DFT results

Task: estimate the transition-state theory on optB88-vdW//r²SCAN+rVV10 result for tricarbonyl(trimethylenemethane)ruthenium adsorbed on a full inhibitor layer of hexafluoroacetylacetone (enol) (bound by Hhfac → C5HO2F6* + ½ H2; 2.5 per nm²) on clean Ru(0001) (supercell area of 1.57 nm²) (remark: not checked against measurements; with estimated vibrations).
Answer: base-10 logarithm of the rate constant for desorption of the intact molecule in s⁻¹ at 150 °C 11.9 and base-10 logarithm of the rate constant for desorption of the intact molecule in s⁻¹ at 250 °C 13.0

Task: estimate the transition-state theory on optB88-vdW//r²SCAN+rVV10 result for dicobalt hexacarbonyl tert-butylacetylene adsorbed on a full inhibitor layer of aniline (bound by aniline → C6H6N* + ½ H2; 5.4 per nm²) on bare Cu(111) (1.48 nm² cell) (remark: not checked against measurements; with estimated vibrations).
Answer: base-10 logarithm of the rate constant for desorption of the intact molecule in s⁻¹ at 150 °C 9.6, base-10 logarithm of the rate constant for desorption of the intact molecule in s⁻¹ at 250 °C 11.4 and base-10 logarithm of the rate constant for desorption of the intact molecule in s⁻¹ at 350 °C 12.6

Q: What does transition-state theory on r²SCAN+rVV10 give for H2 adsorbed on amorphous Si3N4 with 4.3 NH2 and 4.3 NH per nm², carrying the product of RuCpEt(CO)2 → RuC9H10O2* (with new covalent bonds) (supercell area of 1.16 nm²) (remark: not checked against measurements; one patch of a glass that a learned potential made; the reference surface relaxed to a lower form; the slab has a lower form)?
A: The base-10 logarithm of the rate constant for desorption of the intact molecule in s⁻¹ at 350 °C is 13.1 and the base-10 logarithm of the rate constant for desorption of the intact molecule in s⁻¹ at 450 °C is 13.1.

Q: What does transition-state theory on optB88-vdW//r²SCAN+rVV10 give for bis(tert-butylimido)bis(dimethylamido)molybdenum adsorbed on a full inhibitor layer of butanethiol (bound by BuSH → C4H9S* + ½ H2; 6.1 per nm²), less one molecule per cell, on clean W(110) (supercell area of 1.48 nm²) (remark: not checked against measurements; the reference layer relaxed to a lower form; with estimated vibrations)?
A: The base-10 logarithm of the rate constant for desorption of the intact molecule in s⁻¹ at 150 °C is 8.5, the base-10 logarithm of the rate constant for desorption of the intact molecule in s⁻¹ at 250 °C is 10.7 and the base-10 logarithm of the rate constant for desorption of the intact molecule in s⁻¹ at 350 °C is 12.1.